Calculated properties

Crystal; Symmetry; Theory; Volume-normalised absorption cross-section of a small spherical particle in water over 400–700 nm [μm²/μm³]; Volume-normalised absorption cross-section of a small spherical particle in water over 700–1350 nm [μm²/μm³]
Ga5Zn4Mg2; Immm, #71; DFT-r2SCAN; 5.0; 1.3
Al5InLa2; Amm2, #38; DFT-r2SCAN; 13; 3.6
InIr5Ca2B2; P4/mbm, #127; DFT-r2SCAN; 15; 7.7
GaMg14Si; Amm2, #38; DFT-r2SCAN; 5.8; 1.3
Ga2Ru3Zr2; C2/m, #12; DFT-r2SCAN; 9.1; 4.3
Al16Ni3Sc4; P4/mmm, #123; DFT-r2SCAN; 12; 4.4
Ga4Zn2Sr3; P-6m2, #187; DFT-r2SCAN; 22; 7.2
ZnCu6; R-3, #148; DFT-r2SCAN; 29; 0.76
AlFeIr2; P4/mmm, #123; DFT-r2SCAN; 9.6; 3.2
Rh5La2Ge4; Fmmm, #69; DFT-r2SCAN; 18; 5.9
Co4RhIr; Immm; DFT-r2SCAN; 9.5; 3.1
Al3Ga2Y2; C2/m, #12; DFT-r2SCAN; 12; 4.4